DFT results

PBEsol on HSE06 geometries gives Cr replacing Hf in baddeleyite-type hafnium dioxide (charge 0, spin 1, about C1 symmetry, nucleus: Cr with 6 O at 1.80 to 2.28 Å, part of the defect and with the most spin) a N↑ − N↓ in the atom's Voronoi cell of 1.954 electrons.

HSE06 predicts that a defect pair of N on a lattice site and Al on a lattice site in elemental silicon (charge -1, spin 1/2, about Cs symmetry, nucleus: Si with 4 Si at 2.35 to 2.36 Å, 5.84 Å from the atom with the most spin, mean of 2 alike) has a N↑ − N↓ in the atom's Voronoi cell of 0.018 electrons, an atomic s spin population ρ_s (PAW sphere) of 0.002 electrons and a spin-up minus spin-down p occupation in the atom's PAW sphere of 0.006 electrons.

HSE06 gives a defect pair of a N-site vacancy and O replacing N in beta-trisilicon tetranitride (charge +1, spin 1/2, on the N site with 3 Si at a mean 1.73 Å and the N site with 3 Si at a mean 1.74 Å, about Cs symmetry, nucleus: Si with 3 N at 1.72 to 1.75 Å, 2.71 Å from the atom with the most spin) (remark: this charge is never the stable one) a N↑ − N↓ in the atom's Voronoi cell of 0.171 electrons, an atomic s spin population ρ_s (PAW sphere) of 0.027 electrons, a spin-up minus spin-down p occupation in the atom's PAW sphere of 0.051 electrons and a d-orbital spin population in the atom's PAW sphere of 0.009 electrons.

PBEsol on HSE06 geometries gives F replacing C in 4H-carborundum (4H polytype, charge 0, spin 1/2, on the quasi-cubic site of C, about Cs symmetry, nucleus: Si with 4 C at 1.88 to 1.89 Å, 4.93 Å from the atom with the most spin, mean of 2 alike) a N↑ − N↓ in the atom's Voronoi cell of 0.008 electrons.

HSE06 gives a defect pair of a Si-site vacancy and C replacing Si in alpha-quartz silicon dioxide (charge -3, spin 1/2, about C1 symmetry, nucleus: Si with 4 O at 1.60 to 1.62 Å, part of the defect, 4.0 Å from the atom with the most spin) (remark: HSE06, which gave the structure, may spread the hole too far) a N↑ − N↓ in the atom's Voronoi cell of 0.000 electrons.